Calculated properties

amorphous In-Ga-Zn oxide (In:Ga:Zn = 1:1:2), O atom (bonded to 1 In, 1 Ga and 2 Zn; 2.86 Å from the defect) at an O vacancy (charge 0; the missing O was bonded to 2 In and 2 Zn; nearest metals Zn at 1.7 Å, In at 2.0 Å, In at 2.1 Å, Zn at 2.4 Å and In at 3.2 Å); HSE06 on r2SCAN geometries (remark: such values missed their lab check; a learned potential made the glass); electric quadrupole coupling constant C_Q of the O-17 nucleus: -3.26 MHz
gas-phase reaction Al(C2H5)2Cp → AlH(C2H5)Cp + C2H4; r2SCAN-D4//PBE0-D3(BJ) (remark: the same calculation in ωB97M-V missed its lab check); reaction enthalpy at 298 K: 124.2 kJ mol⁻¹
H-covered Si(110), reaction SnCl2(g) + H* → SnHCl2* (insertion in a surface bond) at a surface Si atom, 1.25 nm² cell; transition-state theory on HSE06-D3(BJ)//r2SCAN+rVV10 with a CCSD(T) cluster correction (remark: not checked against measurements); base-10 logarithm of the forward reaction rate (s⁻¹ per vacant site) for the gaseous reactant at 1 Torr and 400 °C: -7.5; base-10 logarithm of the forward reaction rate (s⁻¹ per vacant site) for the gaseous reactant at 1 Torr and 600 °C: -5.4; base-10 logarithm of the forward reaction rate (s⁻¹ per vacant site) for the gaseous reactant at 1 Torr and 800 °C: -4.0; base-10 logarithm of the forward reaction rate (s⁻¹ per vacant site) for the gaseous reactant at 1 Torr and 1000 °C: -3.1; decadic logarithm of the unimolecular rate constant (s⁻¹) for reaction of the adsorbed complex at 400 °C: -0.4; decadic logarithm of the unimolecular rate constant (s⁻¹) for reaction of the adsorbed complex at 600 °C: 2.6
initially bare CoSi2(111), ending in a Si-Co-Si trilayer, after adsorbing 12.8 F per nm², 1.10 nm² cell; r2SCAN+rVV10 (remark: a rebuilt layer, which a real surface needn't reach; from a provisional projection); average F–Si ICOHP of added F bonded to 1 Si: -8.40 eV; ⟨ICOBI⟩(F–Si), added F, CN_Si = 1: 0.66
hydroxylated monoclinic HfO₂(1̄11) with 2.3 terminal and 2.3 bridging OH/nm², reaction O-H* + Hf(NEt2)4 → O-Hf(NEt2)3* + HNEt2 (first ligand exchange), slab model with a 1.31 nm² lateral cell; rev-vdW-DF2//r2SCAN+rVV10 (remark: not checked against measurements); E_ads before reaction (negative = bound): -1.61 eV; reaction energy with both reactants and products at infinite separation: -2.10 eV; reaction energy at the most stable site found, from separated reactants to separated products: -2.39 eV; reaction energy excluding product desorption (separated reactants to adsorbed products): -1.85 eV
Ru (ruthenium metal), O in an interstitial position, ground-state configuration along the migration path; RPBE (remark: the same calculation in PBEsol missed its lab check); P_min, lowest principal value of the elastic dipole tensor P_ij (P > 0 for expansion): 17.5 eV; second-largest principal component of the elastic dipole tensor (positive if the defect expands the lattice): 17.5 eV; largest eigenvalue of the defect force-dipole tensor (positive when the defect expands the lattice): 30.3 eV
polar orthorhombic (Pca21) Hf0.5Zr0.5O2 with Sb on 6.25% of the cation sites and compensating vacancies on 1.56% of the O sites, stress-free, one quasi-random Hf15Zr15Sb2O63 cell; DFT-LDA (remark: not checked against measurements); Hill average of the bulk modulus, K_H: 213 GPa; Hill shear modulus, G_H: 105 GPa
(0001) face of beta-Si₃N₄ carrying 6.0 NH₂ and 6.0 NH groups per square nanometer, etch step (*N)2SnF2 + HF(g) + H2O(g) → (*N)SnF3···*NH + H2O(g) (HF adding across the Sn-N back bond, with H2O as the proton's relay; once the site has reacted with 1 HF; Sn in place of the reacting Si atom; the site also has a dative bond to *NH2), simulation box with 1.50 nm² in-plane area; r2SCAN+rVV10; Sn–F distance of the newly created bond at the product geometry: 2.04 Å; N–H distance of the newly created bond at the product geometry: 1.03 Å
gaseous Cr(OH), name: hydroxochromium; ωB97X-D3(BJ); ω_harm (mode 1 of 3, numbered by increasing wavenumber): 587 1/cm; ω_harm (mode 2 of 3, numbered by increasing wavenumber): 649 1/cm; ω_harm (mode 3 of 3, numbered by increasing wavenumber): 3912 1/cm
Cu substituting for Al at the Σ3 (112)[1-10] symmetric tilt grain boundary in CsCl-type RhAl, substituting on the most open Al site, one solute atom per 0.87 nm²; r2SCAN meta-GGA (remark: not checked against measurements); segregation energy relative to a substitutional site in bulk RhAl (negative = favorable segregation): 0.48 eV
phosphosilicate glass (PSG) with P:Si = 1:8 (Si₃₂P₄O₇₄ model), reaction Si-O + HF → Si-F + H-O of one molecule with one Si-O bond, for cleavage of one 1.62 Å bond selected for a low transition-state energy, where the attacked Si has 4 O neighbors and the departing O has 2 Si neighbors, with an Si–O–Si angle of 132°; transition-state theory on r2SCAN+rVV10 (remark: not checked against measurements; the glass is a bond-switching model; no tunnelling or back reaction); log10(A/s⁻¹) at 900 °C (ZPE term included in A): 12.4
coherent epitaxial Mo film on Ta(110); r2SCAN+rVV10; biaxial misfit strain relative to the film's own bcc (110) plane (tensile positive): 4.8 %
the aqueous oxidation of the Ge-Ge bond of GeH2(OH)-GeH3 (a cluster model of germanium) by HO2⁻, 3 further explicit waters, etchant at 1 mol/L, an alternative to the lowest path found, multistep oxidation; ωB97M-V/SMD//B3LYP-D4 (remark: this method missed its lab check; rough, as a constrained structure stands in for a saddle; ωB97M-V's barriers for Ge and SiGe are far above those from measured etch rates); ΔG‡(25 °C, largest rise from reactants or any earlier minimum): 93.0 kJ mol⁻¹
H–Ge(100)(2×1) with one Ge–H bond per dimer atom, band of the bend of GeH bonded to three Ge (8 modes per cell) at the reacting site after the step Ge-H* + Hf(NEtMe)4 → Ge-Hf(NEtMe)3* + HNEtMe, computational cell 1.3 nm² in area; DFT (PBEsol) (remark: the product may have lower forms); harmonic vibrational frequency (intensity-weighted average): 529 1/cm
gas-phase dissociative ionization e⁻ + SiF(OMe)3 → Si(OMe)3 + F⁺ + 2 e⁻; ωB97M-V//ωB97X-D3(BJ) (remark: not checked against measurements); E_th (thermochemical, 0 K): 24.53 eV
dried amorphous SiO2, with strained, exposed Si and 1.4 free OH per nm², Si atom (in C4H13N2Si; bonded to H and 2 N, and to O of the surface) of reacted SiH(NMe2)3 (split into C4H13N2Si (on O) and C2H6N (on Si)), coverage 0.69 per nm²; r2SCAN+rVV10 (remark: one small patch, and a learned potential made the glass; the surface is metastable, as it has a lower form; other products may be lower); bond distance R(Si–H): 1.48 Å; minimum bond distance r_min(Si–N): 1.71 Å; distance from Si to its farthest bonded N neighbor: 1.74 Å; Si–O bond length to the surface: 1.64 Å; height along the surface normal, measured from the adsorbate-free slab's topmost heavy atom: 0.6 Å